Q: What does r2SCAN meta-GGA give for a Ga atom (neighbours O at 1.84, 1.87 and 1.92 Å; H at 1.60 Å; nearest metal Ga at 3.07 Å; 1.6 Å from the defect) at interstitial H (charge -1; as H on metal; nearest metals Ga at 1.6 Å, Zn at 2.1 Å, Ga at 3.2 Å, Zn at 3.4 Å and In at 3.7 Å) in amorphous InGaZnO4 of low density (4.75 g/cm³) (remark: not checked against measurements; a learned potential made the glass; usually not the lowest form at this charge; without the cell's charged background, about 0.2 eV higher per unit of positive charge; with the core hole its sign may differ)?
A: The initial-state Ga 1s binding-energy shift (relative to its element's mean in the defect-free film) is -0.12 eV and the initial-state Ga 1s binding-energy shift (relative to the same atom without the defect) is -0.01 eV.